Compound & System & Theory & Remark & Lowest principal value of the elastic dipole tensor for q = +1, E_F = E_VBM (positive = expansive) [eV] & Middle eigenvalue of the elastic dipole tensor, charge state +1, E_F at the valence band maximum (positive for lattice expansion) [eV] & Most positive principal value of the elastic dipole tensor for charge state +1, Fermi level pinned at the VBM (positive for an expansive defect) [eV] \\
\hline
4H-SiC & complex formed by Mg replacing Si and P replacing C, minimum-energy configuration at every charge state & r2SCAN & the spin is unsure; not checked against measurements & 18.0 & 28.3 & 28.3 \\